optB88-vdW//r²SCAN+rVV10 gives the reaction [C6H6N]* + HfCl4 → Cl* + [C6H6N]HfCl3 at a full inhibitor layer of aniline (bound by aniline + OH* → C6H6N* + H2O; 4.2 per nm²), less one molecule per cell, on Cu2O(100) with 5.6×10¹⁴ cm⁻² bridging OH (copper native oxide model) (1.43 nm² cell) (remark: not checked against measurements; a surface atom is drawn up, over an unknown barrier) a ΔE, separated reactants → separated products of 0.52 eV.
optB88-vdW//rev-vdW-DF2 predicts that SiH2F adsorbed on the Si-terminated TaSi2(10-12) surface (remark: the same calculation in rev-vdW-DF2 missed its lab check) has a formation energy taking HF(g), SiH4(g) and H2(g) as reference states of -1.98 eV.
HSE06 on r²SCAN geometries predicts that an In atom (bonded to 5 O; 2.60 Å from the defect) at interstitial H (charge +1; as a hydroxyl; nearest metals In at 2.6 Å, In at 2.6 Å, In at 2.7 Å, In at 3.2 Å and In at 3.5 Å) in amorphous In-Ga-Zn-O (In:Ga:Zn = 4:1:1) (remark: such values missed their lab check, which had only other elements; a learned potential made the glass; the structure isn't a minimum in HSE06) has a ¹¹⁵In quadrupolar coupling constant C_Q of -266 MHz.
transition-state theory on HSE06-D3(BJ)//r²SCAN+rVV10 gives the reaction Ru(EtCp)2 → Ru(EtCp)* + EtCp* (Ru(EtCp)2 = bis(ethylcyclopentadienyl)ruthenium) on amorphous WO3, OH coverage 4.1 nm⁻² (native WOx model) (1.46 nm² cell, gas at 10 Pa) (remark: r2SCAN+rVV10 missed its lab check on sticking probabilities; a higher saddle may lie on the way; one patch of a glass that a learned potential made; the saddle covers only part of the step; with estimated vibrations) a log10 of the surface reaction rate constant relative to the adsorbed state, k in s⁻¹, T = 250 °C of -14.9.
optB88-vdW//rev-vdW-DF2 predicts that CCH2CHC adsorbed on Ru(0001) precovered with 2.0 CN per nm² (1.02 nm² cell) (remark: the same calculation in rev-vdW-DF2 missed its lab check on clean surfaces) has a ΔE_form (ref. CH4(g) and H2(g)) of 3.36 eV and a change in adsorption energy relative to the clean surface (positive = weaker binding) of 0.04 eV.
PBEsol on HSE06 geometries predicts that substitutional Cu in Si (charge +1, spin 1, about C3v symmetry, nucleus: Si with 3 Si at 2.34 to 2.38 Å and 1 Cu at 2.35 Å, 2.35 Å from the atom with the most spin, mean of 3 alike) (remark: the ground state is unsure; the isotropic part lacks core polarization) has an isotropic hyperfine interaction with the ²⁹Si nucleus of -37.2 MHz and a ²⁹Si anisotropic hyperfine parameter b (with A∥ = a + 2b) of -10.8 MHz.
PBEsol on HSE06 geometries predicts that the mean line of the regular O atoms inside the amorphous SiO2 in a stack of SiO2/Si3N4 stack (structure 2) (remark: one small model of the interface) has a standard deviation of the initial-state O 1s core-level shift across atoms of 0.17 eV.
ωB97M-V//ωB97X-D3(BJ) predicts that the gas-phase ion-pair formation e⁻ + HfMe → Hf⁺ + CH3⁻ + e⁻ (remark: not checked against measurements; spin-contaminated; an atom's spin-orbit lowering may be too small) has an Eth (thermochemical, 0 K) of 9.38 eV.
PBEsol on rescaled r²SCAN geometries predicts that mode I cleavage on (100) in TaN (Fm-3m) (cut between atomic planes 2.20 Å apart, with Ta and N outermost on both sides) (remark: not checked against measurements; may be of another magnetic state; in r2SCAN the structure is unstable, or nearly so, even before it's strained; may depend on the slab's thickness) has a relaxed work of separation W_sep in the 1×1 surface cell (both surfaces combined) of 2.67 J/m².
PBE0-D3(BJ) on r²SCAN+rVV10 geometries predicts that one HF molecule in vitreous SiO2 (at one cell's lowest site, centred 2.58 Å from the nearest atom of the undisturbed glass, closest contact H to O 1.67 Å) (remark: not checked against measurements; a learned potential made the glass) has a gas insertion energy E_ins (w.r.t. the free gas, negative for binding) of -0.41 eV.
PBEsol gives an isolated [100] nanowire with a diameter of 0.96 nm, made of CoAl (Pm-3m) (18 atoms per repeat, as Al9Co9) an average relaxation-induced bond strain with respect to the ideal as-cut geometry of -0.7 % and a max. NW cross-sectional width (nucleus to nucleus) of 8.7 angstrom.
r²SCAN+rVV10 gives a shorted capacitor of tetragonal (P4mm) PbTiO3 (001) between Ir-ended IrAl(001) electrodes (16 cation planes thick, ending in TiO2 below and PbO above, CsCl-type IrAl strained to fit the film, abrupt single-domain model, polarized toward the top interface, at the interface that the polarization points toward) (remark: not checked against measurements; the electrode is strained by up to 8.3%) a 2D density of Pb(film)···Ir(electrode) close contacts of 6.6 per nm², a length of the shortest contact between lead in the film and iridium in the electrode of 2.68 angstrom and a mean interfacial bond length between film Pb and electrode Ir of 2.68 angstrom.
r²SCAN+rVV10 gives the short-circuited IrO2(100)/Pca2_1-Hf0.5Zr0.5O2(001)/IrO2(100) heterostructure with each electrode terminated by its O plane (8 cation planes thick, ordered alloy, rutile IrO2 strained to fit the film, abrupt single-domain model, polarization counted from cubic fluorite) (remark: not checked against measurements) a lower principal misfit strain in the electrode fitted to the film (+ tensile, − compressive) of -4.7 % and an upper principal value of the electrode's lattice-mismatch strain when fitted to the film (positive if stretched) of -2.9 %.
rev-vdW-DF2 predicts that the reaction CH3C(CH)O* + O* → CH3C(C)O* + OH* on Rh(111) (remark: this method missed its lab check) has an activation energy Ea (reference: reactants adsorbed separately) of 1.48 eV.
HSE06 + Boltzmann transport with a constant mean free path predicts that Y6Pt13Ga4 (Im-3m) (r2SCAN structure) (remark: the same calculation in r2SCAN missed its lab check; the mean Hall coefficient's sign depends on the scattering that is assumed) has a low-field ordinary Hall constant at 295 K (positive if hole-like) of -1.98 ×10⁻¹⁰ m³/C.
ωB97M-V/SMD//B3LYP-D4 with no outer waters predicts that [VO(C6H7O7)(OH)(H2O)]⁺ dissolved in water (distorted octahedral, singlet, ligand bound by 1 alcohol O and 2 carboxyl O, protonated at carboxyl O ×3; ligand, in any protonation state: citrate) has a HOMO eigenvalue of -10.945 eV, a LUMO energy (may be a diffuse state) of -1.152 eV, an implicit-solvent free energy of solvation of -347.3 kJ mol⁻¹ and a μ (center-of-mass origin) of 14.09 D.
LAK on r²SCAN geometries gives an O atom (bonded to 2 In and 1 Ga; 3.65 Å from the defect) at an O vacancy (charge +2; the missing O was bonded to 1 In and 2 Ga; nearest metals Ga at 2.3 Å, Ga at 2.4 Å, In at 2.4 Å, Ga at 3.1 Å and Ga at 3.1 Å) in amorphous In-Ga oxide (In:Ga = 2:1) (remark: such values missed their lab check; a learned potential made the glass; the structure isn't a minimum in HSE06; includes a lasting rearrangement of the glass; the sign means little, as η is near 1) a ¹⁷O QCC (C_Q) of 4.65 MHz.
r²SCAN + Landauer transport predicts that the chlorine impurity at a Σ13 (431)/[-111] symmetric tilt grain boundary in face-centered cubic copper (substituting for Cu, 1.02 solute atoms per nm²) (remark: this method missed its lab check on pure metals' clean boundaries; may not be converged) has an impurity-induced excess boundary resistance (resistance × area) of 0.146 fΩ m², a RA of 0.288 fΩ m², a mean electron reflection probability of 25.0 % and an area-normalized Landauer conductance of 0.8682 ×10¹⁵ S/m².
HSE06 on r²SCAN geometries gives an O atom (neighbours Ga at 1.86 Å (which has 4 O), In at 2.04 Å (3 O), Zn at 2.06 Å (4 O); 2.55 Å from the defect) at an O vacancy holding one H (charge 0; as H on metal; the missing O was bonded to 2 In, 1 Ga and 1 Zn; nearest metals Ga at 1.8 Å, Zn at 1.8 Å, In at 2.3 Å, In at 3.5 Å and In at 3.6 Å) in a-InGaZnO4 cooled at a rate of 270 × 10¹² K/s (remark: a learned potential made the glass; this form is never the stable one in HSE06) a s-orbital spin population in the atom's PAW sphere of 0.006 electrons and a p-orbital spin population in the atom's PAW sphere of 0.090 electrons.
PBEsol on HSE06 geometries predicts that O at the C position next to O at the C position in 4H-SiC (P63mc) (4H polytype, charge -1, spin 1/2, on the hexagonal site of C and the hexagonal site of C, about C1 symmetry, nucleus: O with 3 Si at 1.74 to 1.93 Å, part of the defect, 3.97 Å from the atom with the most spin) has an isotropic ¹⁷O HFCC of -20.0 MHz, an anisotropic ¹⁷O hyperfine coupling constant b (A∥ = a + 2b) of -0.44 MHz, an electric quadrupole interaction constant eQV_zz/h of O-17 of 6.45 MHz and a site spin magnetisation (Voronoi-cell integration) of 0.006 electrons.
ωB97X-D3(BJ) gives the gas-phase MoO2Br2···Si(OOH)(OSiH3)3 prereaction complex leading to MoO(OOSi(OSiH3)3)(OH)Br2 (singlet; second reactant: a molecular model of a hydroperoxide; surface modeled: silica) a distance between the H and O atoms whose bond is broken in the reaction of 0.98 angstrom, a Mayer bond order of the H–O bond broken in the reaction of 0.93, a Mo-O internuclear distance for the bond formed in going from reactants to products of 3.39 angstrom, a Mo-O MBO (bond formed on reaction) of 0.00, a H-O internuclear distance for the bond formed in going from reactants to products of 1.94 angstrom and a H-O MBO (bond formed on reaction) of 0.04.
ωB97M-V/SMD//B3LYP-D4 gives neutral hydrolysis of the Si–C bond of the SiC or SiCO model cluster Si(OH)3-CH(SiH3)2 in water (3 further explicit waters, in pure water, associative path) (remark: this method missed its lab check) a gas-phase electronic component of the free-energy barrier at 25 °C of 146.5 kJ mol⁻¹, an implicit-solvent correction to the activation free energy at 25 °C of -42.4 kJ mol⁻¹, a zero-point energy contribution to the Gibbs free energy of activation at 25 °C of 3.9 kJ mol⁻¹, a thermal correction to ΔH‡ at 25 °C (ZPE not included) of -1.7 kJ mol⁻¹ and a −TΔS‡ at 25 °C of 46.6 kJ mol⁻¹.
r²SCAN predicts that amorphous In-Ga-Sn-O (In:Ga:Sn = 1:1:1) (remark: a learned potential made the glass; not checked against measurements) has a population of 2-fold O sites as a share of all O of 3 %, a population of 3-fold O sites as a share of all O of 78 % and a population of 4-fold O sites as a share of all O of 19 %.
HSE06 predicts that a threefold-coordinated C atom with one dangling bond and three Si neighbours, near the interface between Al2O3 and 4H-SiC(0001) (1.0 Å into the 4H-SiC from interface 2, the C face, (000-1), of 4H-SiC against Al2O3, total charge 0, reaction: C-H → bare C + H in a nearby bond) (remark: one path at one site in one model; the atom ends bonded to another, not bare; the bonds that change differ from those named; the products have a lower arrangement; this method missed its lab check) has a reverse activation energy of 1.42 eV and an energy difference between final and initial states, E_f − Ei of 1.63 eV.